Calculated properties

When LaAlSn (P-6m2) is calculated with r2SCAN, the enthalpy of formation is -0.68 eV atom⁻¹. We ran r2SCAN on Mg$_2$MnAu$_9$ (P4/mmm) and found that its enthalpy of formation is -0.32 eV atom⁻¹. When BiPdF$_6$ (Fm-3m) is calculated with r2SCAN, the enthalpy of formation is -1.95 eV atom⁻¹. We ran r2SCAN on Ca2SnO2Se2 (C2/m) and found that its enthalpy of formation is -2.08 eV atom⁻¹. When Zr$_6$CoNi (Amm2) is calculated with r2SCAN, the enthalpy of formation is -0.18 eV atom⁻¹. We ran r2SCAN on Tl$_4$Mo$_5$O$_{17}$ (P-1) and found that its enthalpy of formation is -1.88 eV atom⁻¹. We ran r2SCAN on La2Cu3SnGe4 (P-4m2) and found that its enthalpy of formation is -0.46 eV atom⁻¹. When orthorhombic BIT (Aea2) is calculated with r2SCAN, the enthalpy of formation is -2.28 eV atom⁻¹. We ran r²SCAN+rVV10 on Ba8Sb5I (I-4) and found that its enthalpy of formation is -1.45 eV atom⁻¹. When Pt2SnSe3 (P-3m1) is calculated with r2SCAN, the enthalpy of formation is -0.43 eV atom⁻¹. When Ba$_2$Mg$_6$AgGa (R-3m) is calculated with r2SCAN, the enthalpy of formation is -0.14 eV atom⁻¹. When K$_2$VTe$_3$O$_{12}$ (R-3m) is calculated with r2SCAN, the enthalpy of formation is -1.56 eV atom⁻¹. We ran r²SCAN+rVV10 on Cu$_3$Te$_8$ (R-3) and found that its enthalpy of formation is 0.03 eV atom⁻¹. We ran r2SCAN on Y5PdGa2 (Pbam) and found that its enthalpy of formation is -0.59 eV atom⁻¹. We ran r²SCAN+rVV10 on C$_4$H$_6$O$_4$ (P2$_1$/c) and found that its enthalpy of formation is -0.74 eV atom⁻¹. When Cu$_4$CdZnSn$_2$S$_8$ (P-42m) is calculated with r2SCAN, the enthalpy of formation is -0.55 eV atom⁻¹. We ran r²SCAN+U on KV$_2$O$_4$(SeO$_3$) (Pnma) and found that its enthalpy of formation is -2.04 eV atom⁻¹. We ran r2SCAN on Hf3Co2Ir (Cmmm) and found that its enthalpy of formation is -0.64 eV atom⁻¹. When Au$_2$SeBr$_6$ (C2/c) is calculated with r²SCAN+rVV10, the enthalpy of formation is -0.09 eV atom⁻¹. We ran r2SCAN on Sc$_4$NiRh$_2$Pd (R-3m) and found that its enthalpy of formation is -0.86 eV atom⁻¹. We ran r2SCAN on Hf$_4$VZn$_3$ (P4/mmm) and found that its enthalpy of formation is -0.20 eV atom⁻¹. When MgAg$_2$Zn$_9$ (P6/mmm) is calculated with r2SCAN, the enthalpy of formation is 0.01 eV atom⁻¹. We ran r²SCAN+rVV10 on LaInGeS4 (P21) and found that its enthalpy of formation is -1.18 eV atom⁻¹. We ran r2SCAN on Co$_5$RhAl$_6$ (Cmmm) and found that its enthalpy of formation is -0.63 eV atom⁻¹. We ran r²SCAN+rVV10 on MnGeS$_3$ (P2$_1$/c) and found that its enthalpy of formation is -0.63 eV atom⁻¹. We ran r2SCAN on Y$_2$IrB$_{10}$ (Pbam) and found that its enthalpy of formation is -0.60 eV atom⁻¹. We ran r2SCAN on AgPdIrO$_4$ (Imma) and found that its enthalpy of formation is -0.54 eV atom⁻¹. We ran r²SCAN+rVV10 on C$_{13}$H$_9$AuCl$_3$N (P-1) and found that its enthalpy of formation is -0.08 eV atom⁻¹. When EuC$_{10}$ (Im-3) is calculated with r2SCAN, the enthalpy of formation is 0.19 eV atom⁻¹. When monoclinic TiNbI6 (C2/m, No. 12) is calculated with r²SCAN+U+rVV10, the enthalpy of formation is -0.75 eV atom⁻¹. We ran r2SCAN on YNiGe$_3$ (I4mm) and found that its enthalpy of formation is -0.50 eV atom⁻¹. We ran r²SCAN+rVV10 on BaSrCdSbP (Cmc2$_1$) and found that its enthalpy of formation is -1.09 eV atom⁻¹.